Calculated properties

| formula | symmetry | case | method | remark | result |
|---|---|---|---|---|---|
| hydroxylated (0001) surface of wurtzite ZnO with 5.6 bridging OH groups per nm² | - | surface Zn atom (bonded to 4 O; 1.3 Å below the adsorbate-free surface's top heavy atom; one of 2 alike) beside intact adsorbed BF3, coverage 0.92 per nm² | PBEsol ΔSCF on r²SCAN+rVV10 geometries | its lab check passed, but had no case like this; the slab has an unscreened polarization field; the slab's own field lowers the top's lines by roughly 0.2 eV against the substrate's; a bond of the surface opens | ΔBE(Zn 2p3/2) vs. the substrate peak 0.31 eV |
| monoclinic HfO2 | P2_1/c, No. 14 | F-In pair (F_O–In_Hf), on the O site with 3 Hf neighbours at a mean 2.08 Å, net spin 1 μB at charge -1 and 0 μB at charge -2 | HISS | one charge is never the lowest (negative U); it has rearranged away from the named sites; one vibration describes it poorly; from an extrapolated curve; such barriers missed their lab check, and real ones can be far lower | height of the crossing point above the initial-state minimum in the configuration coordinate diagram, electron capture at q = -1 0.31 eV; Marcus barrier for electron capture in charge state -1 0.09 eV |
| 4H-SiC | P6_3mc, No. 186 | Sc-C pair (Sc_Si–C_i), on the quasi-cubic site of Si, net spin 1 μB at charge 0 and 0 μB at charge -1, in a metastable form at charge -1 | HISS | such barriers missed their lab check, and real ones can be far lower | height of the crossing point above the initial-state minimum in the configuration coordinate diagram, electron capture at q = 0 0.21 eV; Marcus barrier for electron capture in charge state 0 0.19 eV; non-radiative hole-capture barrier by Marcus theory, starting from charge state -1 1.17 eV |
| bare (0001) surface of β-Si3N4 | - | reaction WF5* → WF4* + F* (further dissociation; following WF6 → WF5* + F*; the grafted W is bonded to three N of the surface), 1.50 nm² cell | r²SCAN+rVV10 | the starting surface has a lower form | ΔE_ZPE of activation -0.02 eV; zero-point vibrational energy (ZPVE) correction to the reaction energy 0.00 eV |